Calculations on Mn$_{2}$Co$_{3}$Si(100) surface [Cmmm, no. 65] with r²SCAN yield a work function of 4.53 eV.
With r²SCAN, we obtain for Heusler Co$_{2}$MnSb(110) surface a work function of 4.36 eV.
With r2SCAN+rVV10, we obtain for LaMg$_{2}$Ni(010) surface [Cmcm, no. 63] (nonmagnetic calculation) a work function of 2.75 eV.
With r²SCAN, we obtain for the (100) surface of A15 Mo3Ge [Pm-3n] a work function of 4.34 eV.
With r²SCAN, we obtain for the (112) surface of Pr3Ge2Si2 [Immm] a work function of 3.45 eV.
With PBEsol, we obtain for TiV$_{5}$(122) surface [P$\bar{1}$, no. 2] a work function of 4.62 eV.
With PBEsol, we obtain for the (110) surface of AuGa [Pnma] a work function of 4.47 eV.
Calculations on ScPd$_{15}$Pb$_{4}$(115) surface [P4/mmm, no. 123] with r²SCAN yield a work function of 4.51 eV.
Calculations on the (151) surface of FePd4Pt5 [Cmmm] with r²SCAN yield a work function of 5.32 eV.
With r²SCAN, we obtain for CaNi$_{3}$Zn$_{2}$(20$\bar{2}$1) surface [P6/mmm, no. 191] (nonmagnetic calculation) a work function of 3.82 eV.
Calculations on Fe$_{3}$Co$_{4}$(112) surface [I4/mmm, no. 139] with r²SCAN yield a work function of 4.46 eV.
Calculations on FeSn$_{2}$(112) surface [I4/mcm, no. 140] with r²SCAN yield a work function of 4.22 eV.
With r²SCAN, we obtain for the (113) surface of HfCuGeAs [P4/nmm] a work function of 4.61 eV.
With r²SCAN, we obtain for La$_{4}$In(001) surface [I4/m, no. 87] a work function of 2.86 eV.
With r²SCAN, we obtain for L10 FePd(201) surface a work function of 4.33 eV.
With r²SCAN, we obtain for CrGe(110) surface [P2$_{1}$3, no. 198] a work function of 4.69 eV.
With r²SCAN, we obtain for GdMgSn(114) surface [I4/mmm, no. 139] a work function of 3.73 eV.
Calculations on La$_{2}$Cu$_{6}$P$_{5}$(105) surface [I4/mmm, no. 139] with r²SCAN yield a work function of 4.53 eV.
Calculations on NiNb$_{3}$S$_{6}$(0001) surface [P6$_{3}$22, no. 182] with r2SCAN+rVV10 yield a work function of 4.99 eV.
With r²SCAN, we obtain for PdCu$_{3}$Au$_{4}$(102) surface [P4/mmm, no. 123] a work function of 4.85 eV.
With r²SCAN, we obtain for orthorhombic MnAl$_{6}$(221) surface a work function of 4.21 eV.
With r²SCAN, we obtain for GdCoC(100) surface [P4$_{2}$/mmc, no. 131] a work function of 2.60 eV.
With r²SCAN, we obtain for Sc$_{4}$Ir$_{3}$(4$\bar{3}$$\bar{1}$1) surface [R$\bar{3}$, no. 148] a work function of 3.12 eV.
With r2SCAN+D4, we obtain for zinc-blende GaBi(100) surface a work function of 4.26 eV.
Calculations on Ti$_{4}$Cr$_{2}$Ge$_{5}$(010) surface [Ibam, no. 72] with r²SCAN yield a work function of 4.41 eV.
With r²SCAN, we obtain for the (111) surface of PdAl2 [Fm-3m] a work function of 4.13 eV.
Calculations on the (10-10) surface of Zr2TlC [P63/mmc] with r²SCAN yield a work function of 3.68 eV.
With r²SCAN, we obtain for the (10-10) surface of V4GaC2 [P63/mmc] a work function of 4.41 eV.
Calculations on GdFeAl$_{4}$(001) surface [Pmma, no. 51] with r²SCAN yield a work function of 3.66 eV.
With r²SCAN, we obtain for ε-Hf$_{3}$N$_{2}$(01$\bar{1}$8) surface a work function of 2.75 eV.
With r²SCAN, we obtain for ScTi$_{2}$Co$_{3}$(103) surface [P4/mmm, no. 123] a work function of 4.06 eV.
With r²SCAN, we obtain for Heusler Co$_{2}$FeSn(331) surface a work function of 4.29 eV.